Simulation summary

Formula  Space group  System  Functional  Remark  Result
AlInN4Sc2  R-3m, #166  -  HSE03  -  calculated bandgap energy 2.34 eV
KSbSr  P4/nmm, #129  constrained to the KCaSb lattice  PBEsol  -  median photon energy hν for optical transitions 3.327 eV
K6OTe2  Fm-3m  -  r²SCAN  -  cell volume per atom 33.8 Å³ per atom
monoclinic wolframite-type CuO4W  P2/c, #13  -  HSE06  not the ground state  min. optical phonon freq. at Γ (imag. as negative) 93.41 cm⁻¹